Computed values

transition-state theory on r2SCAN+rVV10 run on amorphous SiO2 with 4.1 OH per nm², reaction O-H* + Hf(MeCp)2Me(OMe) → O-Hf(MeCp)2(OMe)* + CH4 (Hf(MeCp)2Me(OMe) = methoxo(methyl)bis(methylcyclopentadienyl)hafnium) at a full inhibitor layer of acetic acid (bound by AcOH + OH* → C2H3O2* + H2O; 3.4 per nm²), 1.45 nm² cell, gas at 10 Pa (remark: not checked against measurements; a spectator ligand has slipped on or left its metal; one patch of a glass that a learned potential made; the slab has a lower form; with estimated vibrations) finished: log10(r_net / s⁻¹) per site at 150 °C, competing reactions neglected = -13.3, log10(r_net / s⁻¹) per site at 250 °C, competing reactions neglected = -11.5, log10(r_net / s⁻¹) per site at 350 °C, competing reactions neglected = -10.2